Computed values

formula	functional	depth of the first electron [eV]	optical depth of the first electron [eV]	correlation energy U [eV]
fourfold vacancy beside Ti and Al in HfO2 at Δμ(O) = −1.8 eV	VASP (PBEsol, Makov-Payne)	1.07	1.97	0.485